First-principles data

We ran r2SCAN meta-GGA on the (100) surface of FeSi-type RuSi (P213) and found that its γ$_{surf}$ is 2.27 J m-2.
When the (0001) hexagonal lanthana surface (P$\bar{3}$m1, No. 164) is calculated with r2SCAN meta-GGA, the γ$_{surf}$ is 0.80 J m-2.
When the (116) chalcopyrite-type silver iron sulfide surface is calculated with r2SCAN meta-GGA, the γ$_{surf}$ is 0.68 J m-2.
When the (12$\bar{3}$0) Ba3 C3 Ir1 N3 surface (P6$_3$/m, No. 176) is calculated with r2SCAN meta-GGA, the γ$_{surf}$ is 0.53 J m-2.